First-principles data

When Pt3P2S8 (P-3m1) is calculated with GW (G0W0@r2SCAN), the calculated band-gap energy is 3.09 eV.